DFT results

We ran PET-OMat-S (machine-learned potential) on an isolated sheet of GeSe (germanium selenide) (biaxial in-plane strain ε = +1.5%) and found that its lowest optical phonon at the zone centre (negative if imaginary) is 69.02 cm⁻¹.

When AgBiPCl (space group Pmn21) (+1.5% uniaxial strain along [100]) is calculated with r2SCAN+rVV10, the energy relative to the unstrained cell is 0.918 meV/atom and the uniaxial stress, positive in tension is 0.836 GPa.

We ran PBE+U on TiSiO4 (space group F-43m) and found that its volume is 21.0 Å³ per atom.

We ran r²SCAN on HfTiN₂ (space group C2) (+2.4% biaxial strain in (001), no Poisson relaxation) and found that its density of states within about 0.4 eV of the Fermi level is 0.401 states/eV per atom.

We ran PET-OMat-S (machine-learned potential) on Hf₃GeO₈ (space group P4̄m2) and found that its volume is 11.1 Å³ per atom.

We ran PET-OMat-S (machine-learned potential) on zinc-blende AlP (space group F-43m) (-3% biaxial strain in the (110) plane) and found that its energy relative to the unstrained cell is 20.03 meV/atom and its mean in-plane stress, positive in tension is -5.218 GPa.

When MgCdScGa₃O₈ (space group R3m) (keeping the MgCdAlGa₃O₈ lattice) is calculated with PBEsol, the hole mass (harmonic mean over directions) is 1.075 m_e.

When InGaAl₂N₄ (space group Pm) ((010) plane strained biaxially by +0.75%) is calculated with HSE06@PBE, the calculated band gap is 2.75 eV.